[DFT-PBE] InAlS₃ [R3c], substitutional Ge on the In site, 1 out of 6: substitution energy = 1.24 eV
[RPBE] Ti2Mo3 [C2/m], (100) surface, 19.0 Å film (remark: doubtful: it includes the strain energy of another functional's geometry): surface energy = 2.27 J/m²
[BLYP] ordered Hf₀.₅Ti₀.₅Si₁.₅Ge₀.₅ [Cm], neutral Ti monovacancy (site 2 of 2), 24-atom simulation cell, with respect to the elemental phases (remark: doubtful: it includes the strain energy of another functional's geometry): formation energy = 1.98 eV
[DFT-PBE] GeSiO4 [P21/c], (001) surface, 4.7 Å film: ionization potential = 8.07 eV
[vdW-DF-C09] Cu₂OSe [P4̄m2], substitutional H on the O site, (001) biaxial strain ε∥ = -1.6% (ordered-cell indexing), 12.5% H: density of states within about 0.4 eV of the Fermi level = 0.388 states/eV per atom
[EAM (force field)] Fe3Co2Ni [P4/mmm]: elastic constant C44 = 120.2 GPa
[DFT-PBEsol] HfTi3O8 [Immm]: calculated band gap = 1.98 eV
[DFT (LDA)] InSb₃Te₆ [Cm], 2D sheet, 1-layer: cleavage energy = 0.40 J/m²